- am-InGaZnO4, O atom (bonded to 2 Ga and 1 Zn; 2.59 Å from the defect) at interstitial H (charge -1; as H on metal; nearest metals In at 1.9 Å, In at 2.2 Å, Ga at 2.6 Å, Ga at 2.6 Å and Zn at 2.8 Å): DFT-r2SCAN (remark: not checked against measurements; a learned potential made the glass; usually not the lowest form at this charge; without the cell's charged background, about 0.2 eV higher per unit of positive charge; with the core hole its sign may differ) initial-state O 1s core-level binding energy shift relative to the O average in the defect-free film 0.34 eV, initial-state contribution to the O 1s binding energy shift, referenced to the same atom with no defect present -0.13 eV
- amorphous ternary oxide containing gallium and zinc in a mole ratio of 1 to 2, O atom (bonded to 3 Zn; to 4 Zn without the defect; 3.18 Å from the defect) at an O vacancy (charge +2; the missing O was bonded to 2 Ga and 2 Zn; nearest metals Zn at 1.6 Å, Zn at 2.1 Å, Ga at 2.4 Å, Ga at 2.9 Å and Zn at 3.1 Å): DFT-r2SCAN (remark: not checked against measurements; a learned potential made the glass; includes a lasting rearrangement of the glass; without the cell's charged background, about 0.2 eV higher per unit of positive charge; with the core hole its sign may differ) initial-state O 1s core-level binding energy shift relative to the O average in the defect-free film -0.56 eV, initial-state contribution to the O 1s binding energy shift, referenced to the same atom with no defect present -0.51 eV
- In-Ga-Zn oxide (amorphous, 1:3:2 metal atomic ratio), O atom (bonded to 1 In, 1 Ga and 1 Zn; to 1 In, 2 Ga and 1 Zn without the defect; 3.14 Å from the defect) at an O vacancy holding one H (charge +1; as H on metal; the missing O was bonded to 1 In, 1 Ga and 1 Zn; nearest metals Zn at 1.7 Å, Ga at 2.0 Å, In at 2.6 Å, Ga at 3.1 Å and Ga at 3.2 Å): DFT-r2SCAN (remark: not checked against measurements; a learned potential made the glass; without the cell's charged background, about 0.2 eV higher per unit of positive charge; with the core hole its sign may differ) initial-state O 1s core-level binding energy shift relative to the O average in the defect-free film 0.22 eV, initial-state contribution to the O 1s binding energy shift, referenced to the same atom with no defect present 0.13 eV
- amorphous ternary oxide containing indium and zinc in a mole ratio of 5 to 1, O atom (bonded to 3 In and 1 Zn; 3.22 Å from the defect) at an O vacancy (charge +2; the missing O was bonded to 3 In and 1 Zn; nearest metals Zn at 2.5 Å, In at 2.6 Å, In at 2.7 Å, In at 2.7 Å and In at 3.0 Å): DFT-r2SCAN (remark: not checked against measurements; a learned potential made the glass; without the cell's charged background, about 0.2 eV higher per unit of positive charge; with the core hole its sign may differ) initial-state O 1s core-level binding energy shift relative to the O average in the defect-free film 0.78 eV, initial-state contribution to the O 1s binding energy shift, referenced to the same atom with no defect present 0.65 eV
- In-Ga-Zn oxide (amorphous, 5:1:6 metal atomic ratio), O atom (bonded to 1 In and 3 Zn; 3.33 Å from the defect) at an O vacancy holding one H (charge -1; as H on metal; the missing O was bonded to 1 In and 3 Zn; nearest metals Zn at 1.6 Å, Zn at 1.8 Å, In at 2.0 Å, Zn at 2.2 Å and Zn at 3.1 Å): DFT-r2SCAN (remark: not checked against measurements; a learned potential made the glass; it may ionize in a larger cell; metals trap two of the electrons, and in HSE06 such forms are almost never as stable as charge +1; without the cell's charged background, about 0.2 eV higher per unit of positive charge; with the core hole its sign may differ) initial-state O 1s core-level binding energy shift relative to the O average in the defect-free film 0.10 eV, initial-state contribution to the O 1s binding energy shift, referenced to the same atom with no defect present 0.06 eV
- In-Ga-Zn oxide (amorphous, 2:2:1 metal atomic ratio), O atom (neighbours Ga at 1.87 Å (which has 4 O), Ga at 1.87 Å (5 O), Ga at 1.90 Å (5 O)), melt-quench model no. 2, without defects: DFT-r2SCAN (remark: not checked against measurements; a learned potential made the glass) initial-state O 1s core-level binding energy shift relative to the O average in the defect-free film 0.60 eV
- am-Ga2O3, O atom (bonded to 3 Ga; 3.63 Å from the defect) at an O vacancy (charge 0; the missing O was bonded to 3 Ga; nearest metals Ga at 1.7 Å, Ga at 1.9 Å, Ga at 3.1 Å, Ga at 3.2 Å and Ga at 3.7 Å): DFT-r2SCAN (remark: not checked against measurements; a learned potential made the glass; includes a lasting rearrangement of the glass; with the core hole its sign may differ) initial-state O 1s core-level binding energy shift relative to the O average in the defect-free film 0.52 eV, initial-state contribution to the O 1s binding energy shift, referenced to the same atom with no defect present -0.09 eV
- amorphous ternary oxide containing gallium and zinc in a mole ratio of 5 to 1, O atom (bonded to 3 Ga; 2.31 Å from the defect) at interstitial H (charge +1; as a hydroxyl; nearest metals Ga at 2.3 Å, Ga at 2.4 Å, Ga at 2.5 Å, Ga at 2.5 Å and Ga at 3.1 Å): DFT-r2SCAN (remark: not checked against measurements; a learned potential made the glass; without the cell's charged background, about 0.2 eV higher per unit of positive charge; with the core hole its sign may differ) initial-state O 1s core-level binding energy shift relative to the O average in the defect-free film 0.39 eV, initial-state contribution to the O 1s binding energy shift, referenced to the same atom with no defect present 0.51 eV
- In-Ga-Zn oxide (amorphous, 1:1:4 metal atomic ratio), O atom (bonded to 1 In and 3 Zn; 3.97 Å from the defect) at an O vacancy holding one H (charge -1; as H on metal; the missing O was bonded to 2 Ga and 1 Zn; nearest metals Ga at 1.8 Å, Zn at 1.9 Å, Ga at 2.7 Å, Ga at 3.1 Å and Ga at 3.4 Å): DFT-r2SCAN (remark: not checked against measurements; a learned potential made the glass; it may ionize in a larger cell; metals trap two of the electrons, and in HSE06 such forms are almost never as stable as charge +1; without the cell's charged background, about 0.2 eV higher per unit of positive charge; with the core hole its sign may differ) initial-state O 1s core-level binding energy shift relative to the O average in the defect-free film -0.12 eV, initial-state contribution to the O 1s binding energy shift, referenced to the same atom with no defect present 0.00 eV
- In-Ga-Zn oxide (amorphous, 4:2:3 metal atomic ratio), O atom (bonded to 4 In; 2.84 Å from the defect) at interstitial H (charge +1; as a hydroxyl; nearest metals Zn at 2.2 Å, Zn at 2.6 Å, In at 2.6 Å, In at 2.7 Å and In at 2.8 Å): DFT-r2SCAN (remark: not checked against measurements; a learned potential made the glass; without the cell's charged background, about 0.2 eV higher per unit of positive charge; with the core hole its sign may differ) initial-state O 1s core-level binding energy shift relative to the O average in the defect-free film 0.35 eV, initial-state contribution to the O 1s binding energy shift, referenced to the same atom with no defect present 0.21 eV
- In-Ga-Zn oxide (amorphous, 1:1:2 metal atomic ratio), O atom (bonded to 2 In and 2 Zn; 2.70 Å from the defect) at an O vacancy holding one H (charge +1; as H on metal; the missing O was bonded to 3 In and 1 Zn; nearest metals Zn at 1.9 Å, In at 2.2 Å, In at 2.3 Å, In at 2.7 Å and Zn at 3.6 Å): DFT-r2SCAN (remark: not checked against measurements; a learned potential made the glass; includes a lasting rearrangement of the glass; without the cell's charged background, about 0.2 eV higher per unit of positive charge; with the core hole its sign may differ) initial-state O 1s core-level binding energy shift relative to the O average in the defect-free film 0.77 eV, initial-state contribution to the O 1s binding energy shift, referenced to the same atom with no defect present 0.37 eV
- amorphous In-Ga oxide (In:Ga = 1:1), O atom (bonded to 2 In and 1 Ga; 3.95 Å from the defect) at an O vacancy holding one H (charge +1; as H on metal; the missing O was bonded to 2 In and 1 Ga; nearest metals In at 1.8 Å, In at 2.0 Å, Ga at 2.8 Å, In at 3.6 Å and Ga at 3.7 Å): DFT-r2SCAN (remark: not checked against measurements; a learned potential made the glass; includes a lasting rearrangement of the glass; without the cell's charged background, about 0.2 eV higher per unit of positive charge; with the core hole its sign may differ) initial-state O 1s core-level binding energy shift relative to the O average in the defect-free film 0.04 eV, initial-state contribution to the O 1s binding energy shift, referenced to the same atom with no defect present -0.34 eV